First-principles data

When the (001) surface of NbO(PO4) (P-4m2) is calculated with DFT-r2SCAN, the surface energy γ is 0.93 J/m². We ran DFT-r2SCAN on cubic Cs$_{2}$Au$_{4}$Sn (#216) and found that its volume is 34.7 Å³ per atom. When triclinic NbInSn (#2) is calculated with DFT-r2SCAN, the formation energy is -0.11 eV atom⁻¹. We ran DFT-r2SCAN on cubic Nb$_{4}$Co$_{2}$N (#227) and found that its volume is 13.9 Å³ per atom. When orthorhombic Cu$_{2}$IrO$_{4}$ (#74) is calculated with DFT-r2SCAN, the net spin moment is 0.12 μB/atom. When tetragonal Sr$_{3}$PbSe$_{4}$ (#139) is calculated with r²SCAN+rVV10, the net spin moment is 0.00 μB/atom. When orthorhombic V$_{9}$Fe$_{4}$B$_{2}$ (#65) is calculated with DFT-r2SCAN, the formation energy is -0.29 eV atom⁻¹. We ran r²SCAN+rVV10 on tetragonal TiSn$_{2}$O$_{4}$ (#135) (spin-unpolarized) and found that its ρ is 5.47 g cm⁻³ and its E$_{coh}$ is 5.58 eV atom⁻¹. We ran DFT-r2SCAN on NiPd3 (P63/mmc) and found that its formation energy is 0.04 eV atom⁻¹. We ran r²SCAN+rVV10 on monoclinic Cu$_{2}$AgP$_{2}$ (#14) and found that its formation energy is -0.02 eV atom⁻¹. We ran r²SCAN+rVV10 on NbFe2 (Fd-3m) and found that its calculated E$_{gap}$ is 0.00 eV. We ran r²SCAN+rVV10 on rhombohedral Cs$_{6}$O(NO$_{3}$)(N$_{3}$)$_{3}$ (#167) and found that its net spin moment is 0.00 μB/atom.